Calculated properties

B2 CoSi, Mg(Co) center, 1 out of 16; DFT-r2SCAN; density of electronic states g(E) within roughly 0.4 eV on either side of the Fermi level: 0.515 states/eV per atom; degree of spin polarisation around EF: -55.02 %; net spin magnetisation per cell: 12.67 μB; max. atomic spin moment ms: 0.985 μB
BaYTe2H in P4/mmm; DFT-HSE06; computed energy band gap: 1.54 eV
Al3GaCo3 in R-3m; SevenNet-l3i5 (machine-learned potential); bulk elastic modulus: 147 GPa
HfPo in Fm-3m, (001) surface, 8.9 Å film; DFT-PBEsol; computed energy band gap: 0.00 eV
Pd2ZrSc3 in P4/mmm; DFT-PBEsol; bulk elastic modulus: 99 GPa
TaRu3Al2 in P4/mmm, Hf substituting for Ta, 1 in 4; MS-PBEl (remark: doubtful: it includes the strain energy of another functional's geometry); substitution energy: -0.25 eV
CrMo2NbC2 in P3m1; DFT (LDA) (remark: doubtful: the average over energy may be far from the value at the Fermi level itself, and can even change the other way); density of electronic states g(E) within roughly 0.4 eV on either side of the Fermi level: 0.600 states/eV per atom
GaIn2AsSb2 in I-4m2, (100)-oriented surface, t_film = 6.6 Å; DFT-HSE06; EA: 4.30 eV
Al2LaSi2 in P-3m1; DFT (LDA); density of electronic states g(E) within roughly 0.4 eV on either side of the Fermi level: 0.332 states/eV per atom
Pd2Ti in I4/mmm, Cu(Ti) center, 1 out of 9; DFT-r2SCAN; unit-cell edge length a: 3.213 angstrom; cell parameter along the c axis: 8.760 angstrom; avg. dopant–NN distance (14 neighbors): 2.861 angstrom; volume change per atom: -1.012 %
Cd2OSe in Cmc21, (100) surface, 5.6 Å film; DFT-PBEsol; EA: 4.53 eV
Al3In4Sb7 in Imm2, Hg(In) center (site 2 of 2), 1 out of 8; DFT-HSE06; computed largest energy gap near the Fermi level: 0.656 eV; computed energy gap between occupied and unoccupied states: 0.000 eV
IrNb3 in Pm-3n, Ge(Nb) center, 1 out of 24; DFT-HSE06; density of electronic states g(E) within roughly 0.4 eV on either side of the Fermi level: 0.468 states/eV per atom
NbAsO5 in P4/n, (100)-oriented surface, t_film = 16.5 Å; MS0; EA: 5.05 eV
Au2Ca3Sr4 in C2/m, (010)-oriented surface, t_film = 4.1 Å; DFT-r2SCAN; computed energy band gap: 0.00 eV
Ti2LaSrO6 in I-42m; PBEsol+U; density of electronic states g(E) within roughly 0.4 eV on either side of the Fermi level: 0.299 states/eV per atom
La2Cu2O5 in C2/m, (100) surface, 6.1 Å film; DFT-PBEsol; computed energy band gap: 0.00 eV
FeCo in Pm-3m, (110)-oriented surface, t_film = 4.0 Å; DFT-r2SCAN; surface formation energy: 2.66 J m⁻²
Pt4HfS2Se8, nanosheet; DFT-r2SCAN; EA: 4.59 eV
ScGeSb in P4/nmm; DFT-r2SCAN; unit-cell edge length a: 3.799 angstrom; cell parameter along the c axis: 8.926 angstrom; crystallographic density Dx: 6.171 g/cm³; ⟨dNN⟩: 2.866 angstrom; average distance from Sc to its 9 nearest neighbors: 2.980 angstrom
W2Nb2TaSi10 in Fmmm, (010)-oriented surface, t_film = 8.0 Å; DFT-r2SCAN; vacuum work function: 4.34 eV
Rh in Fm-3m, Mo substituting for Rh, 1 in 27; DFT-PBEsol; density of electronic states g(E) within roughly 0.4 eV on either side of the Fermi level: 1.224 states/eV per atom
Mo3W2Nb4 in P-3m1; DFT-HSE06 (remark: doubtful: it includes the strain energy of another functional's geometry); formation enthalpy: -0.10 eV atom⁻¹
Mn3Rb2Se4 in Ibam, V(Mn)^{×} center (site 2 of 2), periodic cell with 36 atoms; r²SCAN0 (remark: not the ground state); computed energy gap between occupied and unoccupied states: 0.000 eV; net spin magnetisation per cell: 53 μB; max. atomic spin moment ms: 4.526 μB